According to transition-state theory on ωB97M-V//r2SCAN+rVV10, bis(ethylcyclopentadienyl)ruthenium adsorbed on a full inhibitor layer of acetylacetone (enol) (bound by Hacac → C5H7O2* + H*; 0.7 per nm²) on amorphous SiO2 with 4.1 OH per nm² (1.45 nm² cell, gas at 10 Pa) (remark: not checked against measurements; one patch of a glass that a learned potential made; the slab has a lower form; with estimated vibrations) has a common logarithm of the fraction of sites occupied by the intact molecule at equilibrium at 250 °C, disregarding reactions of -4.4.